Within the free ion's multiplets, EuPd2Si2 [I4/mmm] is found to have a μ_eff (free f ion, 300 K) of 3.1 μB.